| formula | system | method | remark | result |
|---|---|---|---|---|
| polar orthorhombic ZrO2 (space group Pca2_1) with 12.5% of the cations replaced by Gd and 12.5% by Nb | zero stress, one Zr24Gd4Nb4O64 SQS supercell, coherent switching, oxygen moving across the cation planes, Pbcm pathway | DFT-LDA | not checked against measurements | barrier height for polarization switching 111.5 meV per formula unit; energy of the polarization-reversed state with respect to the starting state, for a fixed dopant arrangement 0.8 meV per formula unit; spontaneous polarization Ps (half the switched charge along c) 66.0 μC cm⁻² |
| wurtzite-structure ZnO | (0001)-oriented film at +1% biaxial strain, lowest unconstrained polarization-switching path found for 48 formula units | r2SCAN+rVV10 | not checked against measurements | barrier height for polarization switching 63.8 meV per formula unit |
| wurtzite Al0.67Sc0.33N with Ti on 12.5% of the cation sites and compensating vacancies on 4.17% of the cation sites | stress-free, one quasi-random Al24Sc16Ti6N48 cell, uniform polarization reversal through the layered hexagonal structure | DFT (r2SCAN) | not checked against measurements | barrier height for polarization switching 23.8 meV per formula unit; energy of the polarization-reversed state with respect to the starting state, for a fixed dopant arrangement 3.3 meV per formula unit; spontaneous polarization Ps (half the switched charge along c) 82.0 μC cm⁻² |
| Sc-doped, O-deficient Pca2_1 HfO2 with Sc on 6.25% of cation sites and O vacancies on 1.56% (charge-compensating) plus 3.12% (uncompensated) of the O sites | zero stress, one Hf30Sc2O61 SQS supercell, coherent switching, oxygen moving across the cation planes, Pbcm pathway | HSE06 on r2SCAN+rVV10 geometries | not checked against measurements | barrier height for polarization switching 196.0 meV per formula unit |
| wurtzite GaN with As on 8.33% of the anion sites | stress-free, Ga48N44As4 cell, uniform polarization reversal through the layered hexagonal structure | DFT (r2SCAN) | not checked against measurements | barrier height for polarization switching 533.9 meV per formula unit; energy of the polarization-reversed state with respect to the starting state, for a fixed dopant arrangement 0.0 meV per formula unit; spontaneous polarization Ps (half the switched charge along c) 127.3 μC cm⁻² |
| Pca2_1 Hf0.5Zr0.5O2:(Gd,Si) with 6.25% Gd and 3.12% Si on the cation sublattice and 1.56% charge-compensating V_O on the O sublattice | zero stress, one Zr15Hf14Gd2SiO63 SQS supercell, coherent switching path through the t-phase | HSE06 on r2SCAN+rVV10 geometries | not checked against measurements | barrier height for polarization switching 44.5 meV per formula unit |
| polar orthorhombic (Pca21) HfO2 with Ti on 6.25% of the cation sites | stress-free, one quasi-random Hf30Ti2O64 cell, lowest unconstrained path found for polarization reversal in 32 formula units | DFT (PBEsol) | not checked against measurements | barrier height for polarization switching 56.5 meV per formula unit |
| strontium-doped ZrO2 in the polar Pca2_1 phase, Sr on 3.12% of cation sites with compensating V_O on 1.56% of O sites | Zr31SrO63 SQS (one configuration), (001) film strained biaxially by -1%, collective polarization reversal, o-t-o path | DFT (r2SCAN) | not checked against measurements | barrier height for polarization switching 39.6 meV per formula unit; energy of the polarization-reversed state with respect to the starting state, for a fixed dopant arrangement 27.2 meV per formula unit; spontaneous polarization Ps (half the switched charge along c) 49.6 μC cm⁻² |
| wurtzite Ga0.75Sc0.25N containing 4.17 at.% yttrium relative to total cations | stress-free, single Ga34Sc12Y2N48 special quasirandom structure, lowest-barrier path found without constraints for polarization reversal in 48 formula units | DFT (PBEsol) | not checked against measurements | barrier height for polarization switching 79.8 meV per formula unit |
| polar orthorhombic (Pca21) HfO2 with Y on 6.25% of the cation sites and compensating vacancies on 1.56% of the O sites | stress-free, one quasi-random Hf30Y2O63 cell, uniform polarization reversal through the tetragonal structure | DFT (PBEsol) | not checked against measurements; the tetragonal structure is distorted | barrier height for polarization switching 62.0 meV per formula unit; energy of the polarization-reversed state with respect to the starting state, for a fixed dopant arrangement 15.8 meV per formula unit |
| wurtzite Al0.75Sc0.25N containing 8.33 at.% gallium relative to total cations | (0001) thin film, in-plane biaxial strain -1%, one Al32Sc12Ga4N48 quasirandom supercell, homogeneous ferroelectric switching along the path through the planar h-BN-like configuration | DFT (PBEsol) | not checked against measurements | barrier height for polarization switching 339.5 meV per formula unit; energy of the polarization-reversed state with respect to the starting state, for a fixed dopant arrangement 4.6 meV per formula unit |
| gadolinium-doped HfO2 in the polar Pca2_1 phase, Gd on 12.5% of cation sites with compensating V_O on 3.12% of O sites | zero stress, one Hf28Gd4O62 SQS supercell, coherent switching path through the t-phase | DFT (r2SCAN) | not checked against measurements | barrier height for polarization switching 45.3 meV per formula unit; energy of the polarization-reversed state with respect to the starting state, for a fixed dopant arrangement 40.1 meV per formula unit; spontaneous polarization Ps (half the switched charge along c) 36.0 μC cm⁻² |
| polar o-ZrO2 with 6.25% of the cations replaced by Ce | (001)-oriented film at 0% epitaxial strain, biaxial, one Zr30Ce2O64 special quasirandom structure, uniform switching in which polar layers become spacers and vice versa | HSE06 on r2SCAN+rVV10 geometries | not checked against measurements | barrier height for polarization switching 32.6 meV per formula unit |
| wurtzite GaN with Nd on 8.33% of the cation sites | stress-free, one quasi-random Ga44Nd4N48 cell, lowest unconstrained path found for polarization reversal in 48 formula units | DFT-LDA | not checked against measurements | barrier height for polarization switching 95.3 meV per formula unit |
| polar orthorhombic (Pca21) HfO2 | (111) film at -2% biaxial strain, uniform polarization reversal with the polar and spacer layers swapping roles | DFT (r2SCAN) | not checked against measurements | barrier height for polarization switching 63.2 meV per formula unit; spontaneous polarization Ps (half the switched charge along c) 56.1 μC cm⁻² |
| wurtzite GaN with Lu on 16.7% of the cation sites | (0001) film at 0% biaxial strain, one quasi-random Ga40Lu8N48 cell, lowest unconstrained path found for polarization reversal in 48 formula units | HSE06 on r2SCAN+rVV10 geometries | not checked against measurements | barrier height for polarization switching 94.0 meV per formula unit |
| wurtzite AlN with Li on 4.17% of the cation sites and V on 4.17% of the cation sites | stress-free, one quasi-random Al44Li2V2N48 cell, uniform polarization reversal through the layered hexagonal structure | DFT (PBEsol) | not checked against measurements | barrier height for polarization switching 138.4 meV per formula unit; energy of the polarization-reversed state with respect to the starting state, for a fixed dopant arrangement 4.6 meV per formula unit; spontaneous polarization Ps (half the switched charge along c) 132.5 μC cm⁻² |
| wurtzite Al0.67Sc0.33N with La on 16.7% of the cation sites | (0001) film at -1% biaxial strain, one quasi-random Al24Sc16La8N48 cell, uniform polarization reversal through the layered hexagonal structure | r2SCAN+rVV10 | not checked against measurements | barrier height for polarization switching 295.1 meV per formula unit; energy of the polarization-reversed state with respect to the starting state, for a fixed dopant arrangement 1.5 meV per formula unit; spontaneous polarization Ps (half the switched charge along c) 101.2 μC cm⁻² |
| wurtzite GaN with Lu on 8.33% of the cation sites | stress-free, one quasi-random Ga44Lu4N48 cell, lowest unconstrained path found for polarization reversal in 48 formula units | DFT (r2SCAN) | not checked against measurements | barrier height for polarization switching 99.3 meV per formula unit |
| polar orthorhombic ZrO2 containing Si on 3.12% of cation sites and uncompensated V_O on 1.56% of O sites | stress-free, single Zr31SiO63 special quasirandom structure, lowest-barrier path found without constraints for polarization reversal in 32 formula units | r2SCAN+rVV10 | not checked against measurements; may be too low; the saddle is unconfirmed; a path that begins at a vacancy wasn't tried | barrier height for polarization switching 59.7 meV per formula unit |
| polar orthorhombic ZrO2 (space group Pca2_1) with 12.5% of the cations replaced by La and 12.5% by Ta | zero stress, one Zr24La4Ta4O64 SQS supercell, coherent switching path through the t-phase | HSE06 on r2SCAN+rVV10 geometries | not checked against measurements; the polar phase is strongly distorted | barrier height for polarization switching 25.9 meV per formula unit |
| calcium-doped HfO2 in the polar Pca2_1 phase, Ca on 3.12% of cation sites with compensating V_O on 1.56% of O sites | fully relaxed at zero stress, one Hf31CaO63 special quasirandom structure, uniform switching path that exchanges the polar and spacer layers | r2SCAN+rVV10 | not checked against measurements; another path to the same state is lower | barrier height for polarization switching 101.6 meV per formula unit |
| wurtzite ZnO containing 41.7 at.% magnesium relative to total cations | cell relaxed to zero stress, single Zn28Mg20O48 SQS, all units switched together via the layered hexagonal phase | r2SCAN+rVV10 | not checked against measurements | barrier height for polarization switching 40.1 meV per formula unit; energy of the polarization-reversed state with respect to the starting state, for a fixed dopant arrangement 0.0 meV per formula unit |
| wurtzite AlN containing 16.7 at.% scandium relative to total cations | (0001) film, in-plane biaxial strain 0%, a single quasi-random Al40Sc8N48 configuration, best (lowest) unconstrained path found for reversing P in 48 f.u. | r2SCAN+rVV10 | not checked against measurements | barrier height for polarization switching 77.8 meV per formula unit |